clean monoclinic HfO2(001) slab, Cl atom (bonded to Si, and to 2 Hf of the surface; one of 2 alike) of intact adsorbed SiCl4, coverage 0.95 × 10¹⁴ cm⁻² | PBEsol ΔSCF on r2SCAN+rVV10 geometries (remark: its lab check passed, but had no case like this; the surface is metastable, as it has a lower form; at best metastable, as a reacted form is lower) | core-level Cl 2p3/2 binding energy (from the vacuum level of the adsorbate-free surface, calibrated to one measured line) 204.68 eV
Si(100)-(2×1), with one F on each dimer atom, Cl atom (bonded to Si of the surface) of reacted ClF3 (split into Cl (on Si) and 3 × F (on Si)), coverage 0.85 per nm² | HSE06 ΔSCF on r2SCAN+rVV10 geometries (remark: other products may be lower) | core-level Cl 2p3/2 binding energy (from the vacuum level of the adsorbate-free surface, calibrated to one measured line) 205.76 eV
hydroxylated monoclinic ZrO2(-111) surface (4.5 bridging OH/nm²), Cl atom (bonded to Zr of the surface; accepting 2 H bonds from O) of reacted SOCl2 (split into OS (on O and Zr), HCl (with H from the slab, on Zr) and Cl (on Zr)), coverage 0.75 × 10¹⁴ cm⁻² | r2SCAN ΔSCF on r2SCAN+rVV10 geometries (remark: its lab check passed, but had no case like this; other products may be lower) | core-level Cl 2p3/2 binding energy (from the vacuum level of the adsorbate-free surface, calibrated to one measured line) 202.17 eV
AlN(10-10), with one F on each top Al and one H on each top N, Cl atom (bonded to Al of the surface; accepting an H bond from N) of reacted BCl3 (split into BCl2F (with F from the slab, with no bond to the surface) and Cl (on Al)), coverage 1.08 × 10¹⁴ cm⁻² | r2SCAN ΔSCF on r2SCAN+rVV10 geometries (remark: its lab check passed, but had no case like this; other products may be lower) | core-level Cl 2p3/2 binding energy (from the vacuum level of the adsorbate-free surface, calibrated to one measured line) 205.12 eV
clean (100) surface of MgO, Cl atom (bonded to Si, and to Mg of the surface; Cl-Si 2.29 Å, Cl-surface Mg 2.49 Å; one of 2 alike) of intact adsorbed SiHCl3, coverage 0.71 × 10¹⁴ cm⁻² | HSE06 ΔSCF on r2SCAN+rVV10 geometries (remark: its lab check passed, but had no case like this; a bond of the surface opens) | core-level Cl 2p3/2 binding energy (from the vacuum level of the adsorbate-free surface, calibrated to one measured line) 203.11 eV
(2×1)-reconstructed Ge(100) surface with each dimer atom capped by one H, Cl atom (in Cl2MoO2; bonded to Mo; one of 2 alike) of reacted MoO2Cl2 (inserted into a surface Ge-Ge bond), coverage 0.78 × 10¹⁴ cm⁻² | HSE06 ΔSCF on r2SCAN+rVV10 geometries (remark: its lab check passed, but had no case like this; other products may be lower; less sure, as electrons probably drifted into a level that the hole pulls down) | core-level Cl 2p3/2 binding energy (from the vacuum level of the adsorbate-free surface, calibrated to one measured line) 202.84 eV
α-cristobalite SiO2(101) surface with 4.9 single silanol groups per nm², Cl atom (in ClHSSb; bonded to Sb) of the adsorbed product of the step O-SbCl2* + H2S → O-SbCl(SH)* + HCl (earlier: SbCl3 binds at O-H and loses Cl as HCl), coverage 0.61 × 10¹⁴ cm⁻² | r2SCAN ΔSCF on r2SCAN+rVV10 geometries (remark: its lab check passed, but had no case like this; the product may have lower forms; less sure, as electrons probably drifted into a level that the hole pulls down) | core-level Cl 2p3/2 binding energy (from the vacuum level of the adsorbate-free surface, calibrated to one measured line) 204.76 eV
hydroxylated α-Al2O3(0001) termination with 15.3 μ-OH/nm², Cl atom (in Cl5Ga2; bonded to Ga; accepting an H bond from O; Cl-Ga 2.18 Å; one of 2 alike) of the adsorbed product of the step O-H* + Ga2Cl6 → O-Ga2Cl5* + HCl, coverage 0.73 × 10¹⁴ cm⁻² | PBEsol ΔSCF on r2SCAN+rVV10 geometries (remark: its lab check passed, but had no case like this; the product may have lower forms) | core-level Cl 2p3/2 binding energy (from the vacuum level of the adsorbate-free surface, calibrated to one measured line) 202.93 eV
amorphous Al2O3 on bixbyite In2O3(001), added Cl atom (bonded to 4 In at 2.43 to 2.79 Å; 2.5 Å into the bixbyite In2O3 from the interface) at an O vacancy with added Cl (charge +1; 2.5 Å into the bixbyite In2O3 from the interface) in a stack | PBEsol ΔSCF on HSE06 geometries (remark: atoms' shifts narrowly missed their lab check; one small model of the interface; includes a wider rearrangement of the stack) | core-level Cl 2p3/2 binding energy (from the valence band maximum of bixbyite In2O3, calibrated to one measured line) 197.83 eV
bare cubic TaN(100), distorted, Cl atom (bonded to Si) of intact adsorbed SiCl4, coverage 0.65 per nm² | r2SCAN ΔSCF on r2SCAN+rVV10 geometries (remark: its lab check passed, but had no case like this; the thin slab distorts; the surface is metastable, as it has a lower form; partly dissociated, with a bond stretched by over 18%; the slab is probably too thin, so it may be 0.4 eV off; at best metastable, as a reacted form is lower) | core-level Cl 2p3/2 binding energy (from the Fermi level, calibrated to one measured line) 199.80 eV
adsorbate-free Rh(111), Cl atom (bonded to W, and to Rh of the surface) of intact adsorbed WOCl4, coverage 1.01 × 10¹⁴ cm⁻² | r2SCAN ΔSCF on r2SCAN+rVV10 geometries (remark: its lab check passed, but had no case like this; partly dissociated, with a bond stretched by over 18%; at best metastable, as a reacted form is lower) | core-level Cl 2p3/2 binding energy (from the Fermi level, calibrated to one measured line) 198.91 eV
bare Ta(110), Cl atom (bonded to 3 Ta of the surface) of reacted ClF3 (split into Cl (on Ta) and 3 × F (on Ta)), coverage 0.81 per nm² | PBEsol ΔSCF on r2SCAN+rVV10 geometries (remark: its lab check passed, but had no case like this; other products may be lower) | core-level Cl 2p3/2 binding energy (from the Fermi level, calibrated to one measured line) 199.72 eV
β-Ga2O3 (010) surface without adsorbates, Cl atom (in Cl3Hf; bonded to Hf, and to Ga of the surface; one of 2 alike) of reacted HfCl4 (split into Cl3Hf (on Ga and O) and Cl (on Ga)), coverage 0.73 × 10¹⁴ cm⁻² | HSE06 ΔSCF on r2SCAN+rVV10 geometries (remark: its lab check passed, but had no case like this; the surface is metastable, as it has a lower form; other products may be lower) | core-level Cl 2p3/2 binding energy (from the vacuum level of the adsorbate-free surface, calibrated to one measured line) 204.71 eV
fully NH-covered TiN(111), with NH on the N sites that continue the bulk lattice, Cl atom (in ClF, which has no bond to the surface; bonded to F; accepting 2 H bonds from N) of reacted ClF3 (split into ClF2 (on Ti) and F (on Ti)), coverage 1.08 × 10¹⁴ cm⁻² | RPBE ΔSCF on r2SCAN+rVV10 geometries (remark: its lab check passed, but had no case like this; an idealized termination; other products may be lower; a charge-transfer final state, so the main line may lie higher) | core-level Cl 2p3/2 binding energy (from the Fermi level, calibrated to one measured line) 198.92 eV
clean (110) surface of GaAs, Cl atom (bonded to Ga of the surface) of reacted Si2Cl6 (split into Cl5Si2 (on As) and Cl (on Ga)), coverage 0.74 × 10¹⁴ cm⁻² | HSE06 ΔSCF on r2SCAN+rVV10 geometries (remark: its lab check passed, but had no case like this; other products may be lower) | core-level Cl 2p3/2 binding energy (from the vacuum level of the adsorbate-free surface, calibrated to one measured line) 202.86 eV
hydroxylated w-ZnO(0001) with a bridging OH coverage of 5.6 nm⁻², Cl atom (bonded to Al, and to Zn of the surface; Cl-Al 2.46 Å, Cl-surface Zn 2.63 Å) of intact adsorbed AlCl3, coverage 0.92 × 10¹⁴ cm⁻² | HSE06 ΔSCF on r2SCAN+rVV10 geometries (remark: its lab check passed, but had no case like this; the slab has an unscreened polarization field; partly dissociated, with a bond stretched by over 18%; the slab's own field lowers the top's lines by roughly 0.2 eV against the substrate's; at best metastable, as a reacted form is lower; a bond of the surface opens) | core-level Cl 2p3/2 binding energy (from the vacuum level of the adsorbate-free surface, calibrated to one measured line) 201.30 eV
bare InP(110), Cl atom (in Cl3Si; bonded to Si; one of 3 alike) of reacted SiCl4 (split into Cl3Si (on P) and Cl (on In)), coverage 0.68 per nm² | HSE06 ΔSCF on r2SCAN+rVV10 geometries (remark: its lab check passed, but had no case like this; other products may be lower) | core-level Cl 2p3/2 binding energy (from the vacuum level of the adsorbate-free surface, calibrated to one measured line) 205.05 eV
(0001) surface of β-Si3N4 with OH and NH coverages of 6.0 and 6.0 nm⁻², Cl atom (bonded to Al; accepting an H bond from O; one of 3 alike) of intact adsorbed AlCl3, coverage 0.67 × 10¹⁴ cm⁻² | HSE06 ΔSCF on r2SCAN+rVV10 geometries (remark: its lab check passed, but had no case like this; the surface is metastable, as it has a lower form; a bond of the surface opens) | core-level Cl 2p3/2 binding energy (from the vacuum level of the adsorbate-free surface, calibrated to one measured line) 204.65 eV
clean C54-TiSi2(001) slab, Cl atom (in Cl4W; bonded to W, and to Ti of the surface; one of 4 alike) of reacted WCl5 (split into Cl4W (on Si and Ti) and Cl (on Ti)), coverage 0.64 × 10¹⁴ cm⁻² | RPBE ΔSCF on r2SCAN+rVV10 geometries (remark: its lab check passed, but had no case like this; the thin slab distorts; the surface is metastable, as it has a lower form; other products may be lower) | core-level Cl 2p3/2 binding energy (from the Fermi level, calibrated to one measured line) 198.91 eV
(110) surface of tungsten with a 2×1 superstructure of oxygen in threefold hollows at half-monolayer coverage, Cl atom (bonded to 3 W of the surface) of reacted SiMe3Cl (split into C3H9Si (on O) and Cl (on W)), coverage 0.88 × 10¹⁴ cm⁻² | RPBE ΔSCF on r2SCAN+rVV10 geometries (remark: its lab check passed, but had no case like this; other products may be lower) | core-level Cl 2p3/2 binding energy (from the Fermi level, calibrated to one measured line) 199.26 eV